Simulation summary

hybrid DFT (HSE06) predicts that O interstitial near the interface of SiO2 on both c-plane faces of 4H-SiC (model no. 3) (0.7 Å into the amorphous SiO2 from interface 1, the Si face, (0001), of 4H-SiC against SiO2, bonded to 1 C + 1 Si at charge +2, bonded to 2 Si at charge -2) (remark: one site in one model) has a total spin magnetization in charge state +1 of 1 μB, a length of the shortest bond formed by the O atom, with C, charge state +1 of 1.321 Å, an IAO charge of the O atom, charge state +1 of -0.47 e and a largest Hirshfeld-projected spin on any one atom, an C atom, charge state +1 of 0.32 μB.